Simulation summary

Formula	Space group	System	Method	Typical As–As NN distance [Å]	Typical nearest-neighbor distance from As to Ru [Å]	Typical Ru–Ru NN distance [Å]
Ru	P63/mmc	randomly placed As atoms on Ru sites, 12.0 per 100 lattice sites	PBEsol	2.93	2.53	2.60